DFT results

compound, space group, method, compression modulus [GPa]
Ti5TaRu6, Cmmm, PET-OMat-S (machine-learned potential), 211
CdHgSTe, "P3m1, no. 156", Stillinger-Weber (force field), 48
WTa5Ti2, "P-4m2, no. 115", MACE-MPA-0 (machine-learned potential), 161
BaLaNSe, "Pca21, no. 29", MACE-MPA-0 (machine-learned potential), 42
Cs3Nb2S11, "C2/c, no. 15", PET-OMAD-S (machine-learned potential), 10
ScOCl, Pmmn, rev-vdW-DF2, 38
Si6H22N2O6P2, P21/c, rVV10, 10
Rb3K2LiAs2, "R-3m, no. 166", PET-OMat-S+D3(BJ) (machine-learned potential), 16
Cd4Mg3S6Se, "R3m, no. 160", PET-MAD-S 1.6 (machine-learned potential), 57
LiHfPd2, "Fm-3m, no. 225", BLYP, 111
LiGeBiS3, P3m1, DFT (PBEsol), 50
CoNi2Cu3Al6, "Pm, no. 6", PET-OMat-S (machine-learned potential), 139
K9NTe3, "Pm-3m, no. 221", DFT (PBEsol), 16
BaAl2PbO6, "R-3, no. 148", SevenNet-0 (machine-learned potential), 84
TlLuTe2, "P63/mmc, no. 194", CAM-B3LYP+SOC, 32
Pd3Ni3Ag2AuGa6, "R3, no. 146", PET-OMat-S (machine-learned potential), 112
TaW2, "Fd-3m, no. 227", MACE-MPA-0 (machine-learned potential), 283
Mn3FeCo4, "P4/mmm, no. 123", MEAM (force field), 185
Ta7W, "R-3m, no. 166", SevenNet-l3i5 (machine-learned potential), 209
Mg2LiAlSe4, I-42m, DFT (PBEsol), 43
Hg4Se2STe, "I-42m, no. 121", Stillinger-Weber (force field), 53
CuMo8, I4/mmm, DFT (PBEsol), 259
GaPd6Te, "P4/mmm, no. 123", HSE06 hybrid DFT, 159
KSnP, P63mc, DFT-LDA, 35